Computed values

Compound & Method & Remark & Result \\
\hline
one adsorbed titanium atom at a step with a triangular microfacet (B type) on the (0001) surface of osmium & transition-state theory on RPBE with r2SCAN+rVV10's prefactor & the same calculation in r2SCAN+rVV10 missed its lab check on barriers & intralayer hop rate per path on the terrace, 25 °C 690000 s⁻¹; intralayer hop rate per path on the terrace, 100 °C 1.5e+07 s⁻¹; intralayer hop rate per path on the terrace, 250 °C 5.3e+08 s⁻¹; intralayer hop rate per path on the terrace, 400 °C 3.8e+09 s⁻¹ \\
single Al adatom at a B-type step on Al(111) with Mg in every other edge site & transition-state theory on PBEsol with r2SCAN+rVV10's prefactor & the same calculation in r2SCAN+rVV10 missed its lab check on barriers; the added element's arrangement is assumed; only a scale, as the barrier is under 3 kT & intralayer hop rate per path on the terrace, 25 °C 1.2e+11 s⁻¹; intralayer hop rate per path on the terrace, 100 °C 2.2e+11 s⁻¹; intralayer hop rate per path on the terrace, 250 °C 4.3e+11 s⁻¹; intralayer hop rate per path on the terrace, 400 °C 6.2e+11 s⁻¹ \\
single Nb adatom at a type-A step edge (square microfacet) of Co(0001) & transition-state theory on RPBE & the same calculation in r2SCAN+rVV10 missed its lab check on barriers & intralayer hop rate per path on the terrace, 25 °C 1.7e+08 s⁻¹; intralayer hop rate per path on the terrace, 100 °C 1.2e+09 s⁻¹; intralayer hop rate per path on the terrace, 250 °C 1.1e+10 s⁻¹; intralayer hop rate per path on the terrace, 400 °C 3.7e+10 s⁻¹ \\
one adsorbed rhodium atom at a step with a triangular microfacet (B type) on the (111) surface of platinum & transition-state theory on RPBE with PBEsol's prefactor & the same calculation in r2SCAN+rVV10 missed its lab check on barriers; functionals disagree on its spin & intralayer hop rate per path on the terrace, 25 °C 2.3e+08 s⁻¹; intralayer hop rate per path on the terrace, 100 °C 1.5e+09 s⁻¹; intralayer hop rate per path on the terrace, 250 °C 1.3e+10 s⁻¹; intralayer hop rate per path on the terrace, 400 °C 4.2e+10 s⁻¹ \\
single In adatom at a type-A step edge (square microfacet) of Hf(0001) & transition-state theory on r2SCAN+rVV10 with PBEsol's prefactor & this method missed its lab check on barriers; the slab's magnetism may be an artefact & intralayer hop rate per path on the terrace, 25 °C 7.2e+08 s⁻¹; intralayer hop rate per path on the terrace, 100 °C 3.6e+09 s⁻¹; intralayer hop rate per path on the terrace, 250 °C 2.2e+10 s⁻¹; intralayer hop rate per path on the terrace, 400 °C 6.1e+10 s⁻¹ \\
one adsorbed magnesium atom at a step with a triangular microfacet (B type) on the (111) surface of palladium & transition-state theory on RPBE with PBEsol's prefactor & the same calculation in r2SCAN+rVV10 missed its lab check on barriers; the slab's magnetism may be an artefact & intralayer hop rate per path on the terrace, 25 °C 1.3e+11 s⁻¹ \\
single Pt adatom at a type-A step edge (square microfacet) of Ti(0001) & transition-state theory on r2SCAN+rVV10 with PBEsol's prefactor & this method missed its lab check on barriers; the search for paths was incomplete & intralayer hop rate per path on the terrace, 25 °C 9.7e+08 s⁻¹; intralayer hop rate per path on the terrace, 100 °C 4.5e+09 s⁻¹; intralayer hop rate per path on the terrace, 250 °C 2.6e+10 s⁻¹; intralayer hop rate per path on the terrace, 400 °C 6.9e+10 s⁻¹ \\
a single Sn adatom at an A step (with a square microfacet) of Ag(111) & transition-state theory on PBEsol with r2SCAN+rVV10's prefactor & the same calculation in r2SCAN+rVV10 missed its lab check on barriers; only a scale, as the barrier is under 3 kT & intralayer hop rate per path on the terrace, 25 °C 1.2e+11 s⁻¹; intralayer hop rate per path on the terrace, 100 °C 2e+11 s⁻¹; intralayer hop rate per path on the terrace, 250 °C 3.6e+11 s⁻¹; intralayer hop rate per path on the terrace, 400 °C 4.9e+11 s⁻¹ \\
lone Ti adatom at a step of Ir(100) whose edge runs along a close-packed row & transition-state theory on PBEsol with r2SCAN+rVV10's prefactor & the same calculation in r2SCAN+rVV10 missed its lab check on barriers & intralayer hop rate per path on the terrace, 25 °C 0.00018 s⁻¹; intralayer hop rate per path on the terrace, 100 °C 0.33 s⁻¹; intralayer hop rate per path on the terrace, 250 °C 1800 s⁻¹; intralayer hop rate per path on the terrace, 400 °C 210000 s⁻¹ \\
one adsorbed hafnium atom at a step with a triangular microfacet (B type) on the (111) surface of copper & transition-state theory on r2SCAN+rVV10 & this method missed its lab check on barriers; the adatom is metastable, as it's lower once it enters or rearranges the surface; only a scale, as the barrier is under 3 kT & intralayer hop rate per path on the terrace, 25 °C 1.8e+11 s⁻¹; intralayer hop rate per path on the terrace, 100 °C 2.7e+11 s⁻¹; intralayer hop rate per path on the terrace, 250 °C 4.5e+11 s⁻¹; intralayer hop rate per path on the terrace, 400 °C 6e+11 s⁻¹ \\
a single Co adatom at a B step (with a triangular microfacet) of Ru(0001) & transition-state theory on r2SCAN+rVV10 with PBEsol's prefactor & this method missed its lab check on barriers; the program warned about an electronic state; the slab's magnetism may be an artefact & intralayer hop rate per path on the terrace, 25 °C 1.1e+09 s⁻¹; intralayer hop rate per path on the terrace, 100 °C 5.6e+09 s⁻¹; intralayer hop rate per path on the terrace, 250 °C 3.5e+10 s⁻¹; intralayer hop rate per path on the terrace, 400 °C 9.7e+10 s⁻¹ \\
single Ti adatom at a type-A step edge (square microfacet) of Rh(111) & transition-state theory on RPBE with PBEsol's prefactor & the same calculation in r2SCAN+rVV10 missed its lab check on barriers & intralayer hop rate per path on the terrace, 25 °C 5.3e+07 s⁻¹; intralayer hop rate per path on the terrace, 100 °C 4.8e+08 s⁻¹; intralayer hop rate per path on the terrace, 250 °C 6e+09 s⁻¹; intralayer hop rate per path on the terrace, 400 °C 2.4e+10 s⁻¹ \\